Simulation summary

Task: estimate the HSE06 ΔSCF on r2SCAN+rVV10 geometries result for a surface Ga atom (bonded to 3 N, and to Cl of the adsorbate; 0.2 Å below the adsorbate-free surface's top heavy atom) beside intact adsorbed Cl2 on bare GaN(10-10) (coverage 1.01 per nm²) (remark: its lab check passed, but had no case like this; its calibration, in a metal, may not carry over; at best metastable, as a reacted form is lower).
Answer: Ga 2p3/2 core ionization energy (relative to the vacuum level of the surface with no adsorbate, calibrated using one experimental peak) 1122.27 eV